When Ag on C's site in C (Fd-3m) (charge 0, spin 3/2, about Td symmetry, nucleus: Ag with 12 C at 1.90 to 2.58 Å, part of the defect and with the most spin) is calculated with DD-PBE0 on HSE06 geometries (remark: transition-metal guests' couplings missed their lab check; the orbital term is left out, and may be large), the axial ¹⁰⁷Ag hyperfine coupling b (A∥ = a + 2b) is 0.00 MHz.
When a Zn atom (bonded to 4 O; 3.76 Å from the defect) at interstitial H (charge -1; as a hydroxyl; nearest metals Zn at 2.3 Å, Zn at 2.5 Å, Zn at 2.5 Å, Zn at 2.6 Å and Ga at 2.9 Å) in amorphous phase of In-Ga-Zn-O with 1:1:4 cation stoichiometry is calculated with r2SCAN meta-GGA (remark: such values missed their lab check; a learned potential made the glass; it may ionize in a larger cell; metals trap two of the electrons, and in HSE06 such forms are almost never as stable as charge +1; includes a lasting rearrangement of the glass), the quadrupole coupling C_Q of ⁶⁷Zn is -20.4 MHz and the field-gradient asymmetry η is 0.79.
We ran r2SCAN+rVV10 on polar Pca2₁ Hf0.75Zr0.25O2 containing Ca on 6.25% of cation sites together with compensating O-site vacancies on 3.12% of O sites (zero external stress, one special quasi-random Hf23Zr7Ca2O62 cell, domain-wall-free switching with interchange of the spacer and polar layers) (remark: this method missed its lab check; real films switch at far lower fields) and found that its intrinsic coercive field from the path's steepest slope (forward) is 9.7 MV/cm and its intrinsic coercive field from the path's steepest slope (backward) is 5.1 MV/cm.
When an O atom (bonded to 1 In, 1 Ga and 2 Zn at 1.88 to 2.48 Å) in amorphous In-Ga-Zn oxide (In:Ga:Zn = 1:2:1) (defect-free, quenched sample 6) is calculated with r2SCAN with semicore states (remark: such values missed their lab check; a learned potential made the glass; the sign means little, as η is near 1), the quadrupole coupling C_Q of ¹⁷O is 1.89 MHz.
We ran DFT (PBEsol) on the band of the symmetric Rh-N stretch of NH2 bonded to two Rh (2 modes per cell) at the reacting site after the step N2H4 → NH2* + NH2* (N2H4 dissociates at its N-N bond) on clean Rh(111) (cell area 1.0 nm²) (remark: such values missed their lab check in r2SCAN+rVV10; the product may have lower forms) and found that its harmonic wavenumber (intensity-weighted mean) is 518 cm-1.
When C replacing O next to Hf replacing Al in corundum (alumina) (charge 0, spin 1/2, about C1 symmetry, nucleus: O with 4 Al at 1.86 to 1.97 Å, 2.63 Å from the atom with the most spin) is calculated with r2SCAN on HSE06 geometries, the quadrupole coupling eQVzz/h of ¹⁷O is 2.08 MHz and the net spin on the atom (in its Voronoi cell) is 0.037 electrons.
We ran r2SCAN+rVV10 on one triplet O2 molecule in amorphous TiSi2O6 (at one cell's bottleneck, in a ring of 3 Ti, 3 Si and 6 O atoms, centred 2.09 Å from the nearest atom of the undisturbed glass, closest contact O to O 2.54 Å, at the transition state) (remark: a learned potential made the glass; the search can miss sites where the gas takes an electron or reacts) and found that its harmonic wavenumber of the guest with the glass held still (highest mode) is 1610 cm-1, its harmonic wavenumber of the guest with the glass held still (2nd highest mode) is 280 cm-1, its harmonic wavenumber of the guest with the glass held still (3rd highest mode) is 240 cm-1, its harmonic wavenumber of the guest with the glass held still (4th highest mode) is 200 cm-1 and its harmonic wavenumber of the guest with the glass held still (5th highest mode) is 180 cm-1.
When an added F atom (bonded to 1 Al at 1.79 Å and 1 Ga at 1.92 Å with an angle of 164°; 0.6 Å into the Al0.25Ga0.75N from the interface at the Ga face (0001) of Al0.25Ga0.75N) at an N vacancy with added F (charge 0; 0.6 Å into the Al0.25Ga0.75N from the interface at the Ga face (0001) of Al0.25Ga0.75N) in a stack of Al0.25Ga0.75N(0001)–Al2O3 interface structure is calculated with HSE06 hybrid DFT (remark: one small model of the interface; the glass has partly ordered), the intrinsic-atomic-orbital (IAO) charge of F (ground state) is -0.47 e.
When a surface Hf atom (bonded to 6 O, and to N of the adsorbate; 3.2 Å below the adsorbate-free surface's top heavy atom) beside intact adsorbed tBuNH2 on a-HfO2 with OH coverage of 6.7 nm⁻² (surface coverage 0.84 nm⁻²) is calculated with r2SCAN on r2SCAN+rVV10 geometries (remark: one small patch, and a learned potential made the glass), the Bader charge of Hf (ground state) is 2.62 e and the Bader charge of Hf (with the core hole, counting its charge) is 2.76 e.
We ran TASK on an O vacancy near the interface of SiO2 on the polar faces of Al0.25Ga0.75N (4.4 Å into the amorphous SiO2 from interface 1, the metal face, (0001), of Al0.25Ga0.75N against SiO2, at a site bonded to 2 Si) (remark: one site in one model; shallow levels aren't counted; includes a wider rearrangement of the stack) and found that its stable charge with the Fermi level at the VBM of Al0.25Ga0.75N is 2 e and its stable charge with the Fermi level at the CBM of Al0.25Ga0.75N is 0.00 e.
We ran r2SCAN on HSE06 geometries on Al replacing Si next to Ge replacing Si in 4H-silicon carbide (P6_3mc) (4H polytype, charge 0, spin 1/2, on the hexagonal site of Si and the hexagonal site of Si, about C1 symmetry, nucleus: C with 3 Si at 1.88 Å and 1 Ge at 1.98 Å, 6.3 Å from the atom with the most spin) (remark: probably depends on the cell's size) and found that its net spin on the atom (in its Voronoi cell) is 0.065 electrons.
We ran rev-vdW-DF2 on an ordered monolayer of the phosphonic acid C6H2F5O3P (R-PO(OH)2 → RPO3H* + H*, R = pentafluorophenyl, H* on a surface anion) on bare wurtzite ZnO(10-10) (2.39 molecules per nm², 2 per cell) (remark: protons moved, so the layer isn't quite the equation's product) and found that its mean number of bonds to the surface is 2 per molecule and its mean bond length from the molecule's O to the surface's Zn is 1.95 Å.
When the surface reaction WOF4_ad → WOF3_ad + F_ad on Si-terminated WSi2(112) (tetragonal phase) in the presence of 18.5 coadsorbed W per nm² (surface cell area 1.24 nm²) is calculated with harmonic transition-state theory on RPBE//rev-vdW-DF2 (remark: the layer is metastable; only an estimate, as no saddle converged; may be too fast, as any rise to the separated fragments isn't counted), the log10 of the reaction probability per collision from the gas (300 °C) is 0.0.
When a Si vacancy near the 4H-SiC/nitrided SiO2 interface, polar faces (3.2 Å into the 4H-SiC from interface 1, the Si face, (0001), of 4H-SiC against nitrided SiO2, at a site bonded to 4 C) is calculated with HISS (remark: one site in one model; a metastable level in HSE06; the defect moves or rebonds away from this site; its rebonding leaves an atom further out short of a bond; the same calculation in HSE06 missed its lab check), the transition level above valence band of 4H-SiC (+1/-1) is 2.15 eV.
We ran HSE06 ΔSCF on a Hf atom (bonded to 6 O at 1.98 to 2.13 Å; 3.5 Å from the defect's centre; 3.4 Å into the amorphous HfO2 from the interface) at interstitial H (charge +1; 5.8 Å into the amorphous HfO2 from the interface) in a stack of amorphous HfO2 on amorphous SiO2 (remark: atoms' shifts narrowly missed their lab check; one small model of the interface; the frozen core made Hf's shifts 21% too large in test molecules) and found that its core-level Hf 4f binding-energy shift (relative to the mean line inside the amorphous HfO2 without the defect) is 0.00 eV.
We ran r2SCAN molecular dynamics on the recoil ejection of SO3 from the surface of MoS2 monolayer with 5.7 added O atoms/nm² (kick along the outward normal to the group SO3 as a whole with ligands that it shared with its neighbours, which has 1 S-Mo, 1 S-O and 1 O-Mo bonds to the surface and whose S lies 1.18 Å below the highest atom, 1.40 nm² cell at 0 K, one trajectory after a recoil of 3.903 eV) (remark: may be off, as the trajectory didn't conserve energy well) and found that its rise of the SO3 (at 19.75 fs) is 0.540 Å, its rise of the SO3 (at 43.72 fs) is 1.00 Å, its rise of the SO3 (at 79.5 fs) is 1.51 Å, its rise of the SO3 (at 118.5 fs) is 2.00 Å and its rise of the SO3 (at 160.49 fs) is 2.53 Å.
We ran r2SCAN-D4/SMD//B3LYP-D4 with no outer waters on the aqueous conversion of [Ag(C2H3N3)2]⁺ (linear, singlet, ligand bound by 2 ring N, protonated at ring N ×2) to [Ag(C2H3N3)2(H2O)]⁺ (T-shaped, singlet, ligand bound by 2 ring N, protonated at ring N ×2) (balanced by liquid water; ligand, in any protonation state: 1,2,4-triazole) (remark: not checked against measurements) and found that its standard Gibbs energy change at 25 °C is 5.6 kJ/mol.
We ran rev-vdW-DF2 on an ordered monolayer of the amine C8H19N (R-NH2 → RNH2*, R = octyl) on clean GaN(10-10) surface (remark: not checked against measurements; a small difference, which magnifies errors; at one density or more, protons moved, so the layer isn't quite the equation's product) and found that its reaction energy per added molecule (on going from 2.43 to 3.04 per nm², negative if favourable) is -3.7 eV and its reaction energy per added molecule (on going from 3.04 to 4.06 per nm², negative if favourable) is -1.9 eV.
We ran LAK on r2SCAN geometries on an O atom (bonded to 1 In, 1 Ga and 2 Zn at 1.87 to 2.38 Å) in amorphous phase of In-Ga-Zn-O with 2:3:1 cation stoichiometry (pristine structure from quench run 4) (remark: such values missed their lab check; a learned potential made the glass) and found that its quadrupole coupling C_Q of ¹⁷O is -2.50 MHz.
When the reaction Cu(P(CH3)3)(acac)* → Cu(CH3C(O)CHC(CH2)O)(P(CH3)3)* + H* on Al/Cu-terminated η2-CuAl(001) (axes b < c < a) (acac: acetylacetonate) is calculated with harmonic transition-state theory on RPBE//rev-vdW-DF2, the log10 of the forward rate constant in s⁻¹ (200 °C) is 5.0, the log10 of the forward rate constant in s⁻¹ (300 °C) is 6.2, the log10 of the forward rate constant in s⁻¹ (400 °C) is 7.0 and the log10 of the reaction probability per collision from the gas (300 °C) is -1.3.
We ran r2SCAN meta-GGA on scandium trialuminide (Pm-3m) (L12 structure, confined uniaxial strain perpendicular to (111), laterally clamped cell) and found that its stiffness of the softest long-wavelength acoustic wave (at 15% tensile strain) is 14.7 GPa.
We ran r2SCAN+rVV10 on r2SCAN geometries on an isolated Ti atom dissolved in a-SiOₓ of composition x = 1.5 (charge state +2, E_F at midgap, averaged over the lowest-energy site of each cell) (remark: not checked against measurements; the glass is a bond-switching model; the glass settled further in some cells) and found that its solution energy (against bulk Ti) is 2.50 eV and its solution energy (against a free Ti atom) is -2.38 eV.
When the etch step (*Ge)GeBr3 + HBr(g) → *GeH + GeBr4(g) (HBr breaking the last Ge-Ge back bond; once the site has reacted with 2 HBr) on Ge(100)-(2×1):Br with one Br per dimer atom (1.28 nm² surface cell) is calculated with r2SCAN+rVV10 (remark: includes the strain of a crowded layer), the zero-point correction to the adsorption energy before reaction is 0.02 eV.
We ran RPBE//rev-vdW-DF2 on AlH3(N(CH3)3) adsorbed on Al-terminated Al3Ti(110) precovered with 3.6 N(CH3)2 per nm² (surface cell area 1.4 nm²) (remark: the same calculation in rev-vdW-DF2 missed its lab check on clean surfaces; an adsorbed state may be short-lived; it may split as it lands) and found that its adsorption energy (negative if bound) is 0.17 eV.